DFT results

| Formula | Symmetry | Case | Functional | Remark | Result |
|---|---|---|---|---|---|
| Hf3ZrTi4Si8 | Pm | - | PET-OMat-S (machine-learned potential) | - | enthalpy of formation -0.79 eV per atom |
| CoNiAl2 | Pm | - | LAK | - | mean density of states in a window of roughly ±0.2 eV centred on E_F 0.536 states/eV per atom; degree of spin polarisation around E_F -34.54 %; largest atomic spin magnetic moment 1.333 μB |
| HoAs | Fm-3m | biaxially strained by +1.5% in the (110) plane | DFT (PBE) | not the ground state | average Fermi velocity 0.305 10⁵ m/s; largest atomic spin magnetic moment 3.727 μB |
| MgZn5O6 | P-4m2 | - | DFT (PBE) | - | calculated band-gap energy 1.02 eV |